* erniggliite (Tl2As2SnS6), +2.4% (0001) biaxial strain: r2SCAN strain component in the direction normal to (0001) -1.503 %
* Co5Ir5Ru2 [#156], -2.25% (0001) biaxial strain: PBEsol strain component in the direction normal to (0001) 1.603 %
* AlGa2N3 [#156], +0.5% (0001) biaxial strain: PBE strain component in the direction normal to (0001) -0.240 %
* NbTaLi2O6 [#146], +0.8% (0001) biaxial strain: PBEsol strain component in the direction normal to (0001) -0.469 %
* AlGaIn2N4 [#156], +1% (0001) biaxial strain: PBEsol strain component in the direction normal to (0001) -0.644 %
* GeSi7C8 [R3m], -0.8% biaxial strain in the (0001) plane: r2SCAN strain component in the direction normal to (0001) 0.149 %
* In5P4As [R3m], +1.5% biaxial strain in the (0001) plane: PBE strain component in the direction normal to (0001) -0.815 %
* ordered Mg0.25Zn0.75O [#156], -2% (0001) biaxial strain: PBEsol strain component in the direction normal to (0001) 2.033 %
* SbVSe4 [#187], +1% (0001) biaxial strain: PBE+D3(BJ) strain component in the direction normal to (0001) -0.777 %
* La2NP [#166], -0.5% (0001) biaxial strain: PBE strain component in the direction normal to (0001) 0.385 %
* ordered W0.5Mo0.5Zn6 [#166], -3% (0001) biaxial strain: PBE strain component in the direction normal to (0001) 1.583 %
* Ge2C3 [R3m], -3% biaxial strain in the (0001) plane: rVV10 strain component in the direction normal to (0001) 0.421 %
* Cd2AsCl [#156], +1.2% (0001) biaxial strain: PBE strain component in the direction normal to (0001) -1.216 %
* wurtzite beryllia, +0.5% (0001) biaxial strain: PBEsol strain component in the direction normal to (0001) -0.191 %
* PbGe2SnTe5 [P3m1], +2% biaxial strain in the (0001) plane: rev-vdW-DF2 strain component in the direction normal to (0001) -2.566 %
* WTaS2Se2 [#156], +1.5% (0001) biaxial strain: r2SCAN+rVV10 strain component in the direction normal to (0001) -0.515 %
* ordered W0.5Mo0.5S2 [#164], +0.5% (0001) biaxial strain: PBE+D3(BJ) strain component in the direction normal to (0001) -0.163 %
* ReNbS2Se2 [#187], +3% (0001) biaxial strain: r2SCAN+D3(BJ) strain component in the direction normal to (0001) -0.523 %
* 3R-molybdenum diselenide, +0.5% (0001) biaxial strain: rev-vdW-DF2 strain component in the direction normal to (0001) -0.341 %
* ordered Cd0.5Zn0.5O [#156], +1% (0001) biaxial strain: PBEsol strain component in the direction normal to (0001) -0.996 %
* Ba2BiTaO6 [R-3], -3% biaxial strain in the (0001) plane: PBE strain component in the direction normal to (0001) 3.643 %
* CoPd [#166], -0.75% (0001) biaxial strain: PBEsol (remark: not the ground state) strain component in the direction normal to (0001) 0.543 %
* ordered Mg0.5Hg0.5Se [#160], -1.6% (0001) biaxial strain: PBE strain component in the direction normal to (0001) 1.364 %
* InFe2O4 [#166], -3% (0001) biaxial strain: PBEsol strain component in the direction normal to (0001) 3.299 %